Computed values

Q: What does PBEsol give for an Al-for-Zn substitution (Al_Zn) in Rh2NiZn4 in No. 139 (site fraction 1/16)?
A: The ΔE_sub is -1.04 eV.

Task: estimate the TASK result for the (0001) surface of Ni3Ge2 in No. 166 (thickness t = 12.2 Å).
Answer: N(E) within ~0.2 eV of E_F 0.557 states/eV per atom

Task: estimate the N12-SX result for the (010) surface of CaO2 in No. 33 (thickness t = 7.2 Å).
Answer: VBM depth below vacuum 5.14 eV

Q: What does SevenNet-0 (machine-learned potential) give for ordered PbSnS1.5Se0.5 in No. 166?
A: The average volume per atom is 26.8 Å³ per atom.

Task: estimate the PBEsol result for the (100) surface of ErNi2Ge2 in No. 139 (thickness t = 4.0 Å).
Answer: net magnetization 0.48 μ_B/atom

Q: What does HSEsol give for the (001) surface of MnNi2 in I41/amd (10.8 Å film)?
A: The E_vac − E_F is 4.50 eV.

Task: estimate the HSE06 result for K3RbCl8F4 in I4/mmm.
Answer: average volume per atom 25.9 Å³ per atom

Q: What does optPBE-vdW give for a P-for-As substitution (P_As) in Hf4IrAs in No. 124 (site fraction 1/4) (remark: doubtful: it includes the strain energy of another functional's geometry)?
A: The ΔE_sub is -0.52 eV.